When Au2 Si1 Ti1 (Pmmn, No. 59) is calculated with DFT-r2SCAN, the formation energy is -0.38 eV per atom.
We ran DFT-HSE06 on Li2CoO2 (P-3m1) (element: Li) and found that its mean binding energy of the Li is 3.09 eV, its mean voltage for removing all the Li is 3.09 V, its swelling with the Li, against the emptied crystal is 16.0 %, its energy above rivals with all the Li removed is 318 meV per atom, its calculated band gap with all the Li removed is 2.36 eV and its specific energy as a cathode for Li is 1578 Wh/kg.